Al2 Pt1 (Fm-3m), Mn in solid solution, chemical potentials bounded by the elemental phases or spontaneous vacancy formation, competing compounds not considered / PBEsol on r2SCAN geometries (remark: the same calculation in r2SCAN missed its lab check) / Pt-rich equilibrium activation enthalpy of diffusion via V_Al, with its most stable site as the zero of energy: 2.13 eV / activation energy for Al-vacancy-mediated diffusion at equilibrium under Al-rich conditions, referenced to the most stable site: 4.26 eV
NiAl (Pm-3m), dissolved Os, rich limits set by the pure elements or spontaneous vacancies, ignoring other compounds / r²SCAN (remark: this method missed its lab check; this route is in doubt) / Ni-rich equilibrium activation enthalpy of diffusion via V_Al, with its most stable site as the zero of energy: 3.68 eV / activation energy for Al-vacancy-mediated diffusion at equilibrium under Al-rich conditions, referenced to the most stable site: 6.85 eV
Al3 Nb1 (I4/mmm), Ag in solid solution, chemical potentials bounded by the elemental phases or spontaneous vacancy formation, competing compounds not considered / RPBE on r2SCAN geometries (remark: the same calculation in r2SCAN missed its lab check) / Nb-rich equilibrium activation enthalpy of diffusion via V_Al, with its most stable site as the zero of energy: 3.00 eV / activation energy for Al-vacancy-mediated diffusion at equilibrium under Al-rich conditions, referenced to the most stable site: 3.83 eV
RhAl (Pm-3m), dissolved In, rich limits set by the pure elements or spontaneous vacancies, ignoring other compounds / optB86b-vdW on r2SCAN geometries (remark: the same calculation in r2SCAN missed its lab check) / Rh-rich equilibrium activation enthalpy of diffusion via V_Al, with its most stable site as the zero of energy: 1.87 eV / activation energy for Al-vacancy-mediated diffusion at equilibrium under Al-rich conditions, referenced to the most stable site: 3.60 eV